We ran PBE0-D3(BJ) on r²SCAN+rVV10 geometries on the reaction Si-O + HF → Si-F + H-O of one molecule with one Si-O bond in Y2Si2O7 with an amorphous structure (at one 1.64 Å bond picked as typical, with the attacked Si bonded to 4 O, and the leaving O to 2 Si at an angle of 134° to the bond) (remark: a learned potential made the glass; leaves out any barrier to the bond's final parting) and found that its calculated E_g (Γ point, TS) is 6.86 eV.
When the reaction Si-O + HBr → Si-Br + H-O of one molecule with one Si-O bond in La2Si2O7 with an amorphous structure (at one 1.7 Å bond picked for a low product, with the attacked Si bonded to 4 O, and the leaving O to 2 Si at an angle of 140° to the bond) is calculated with PBE0-D3(BJ) on r²SCAN+rVV10 geometries (remark: a learned potential made the glass; the molecule splits at another bond first), the calculated product-state energy gap of the cell at the Gamma point is 6.87 eV.
When the reaction Ga-O + HCl → Ga-Cl + H-O of one molecule with one Ga-O bond in amorphous InGaZnO4 (at one 1.91 Å bond picked for a low transition state and for a low product, with the attacked Ga bonded to 5 O, and the leaving O to 3 Ga at angles of 125° and 131° to the bond) is calculated with PBE0-D3(BJ) on r²SCAN+rVV10 geometries (remark: a learned potential made the glass), the calculated Γ-point band gap of the cell before the molecule is introduced is 3.42 eV.
When the reaction Se-Se + HF → Se-F + H-Se of one molecule with one Se-Se bond in As2Se3 with an amorphous structure (at one 2.35 Å bond picked for a low transition state, for a low product and as typical, with the attacked Se bonded to 1 Se and 1 As, and the leaving Se to 1 Se and 1 As at an angle of 101° to the bond) is calculated with r²SCAN+rVV10 (remark: a learned potential made the glass; the attacked bond doesn't fully break), the calculated product-state energy gap of the cell at the Gamma point is 1.22 eV.